Calculated properties

wurtzite AlN (P63mc), B on Al's site next to Sc on Al's site, charge -1, spin 1/2, about C1 symmetry, nucleus: Al with 4 N at 1.82 to 1.90 Å, 3.25 Å from the atom with the most spin
functional: DD-PBE0 on HSE06 geometries
²⁷Al quadrupolar coupling constant: -4.54 MHz
spin-up minus spin-down electron count in the atom's Voronoi cell: 0.012 electrons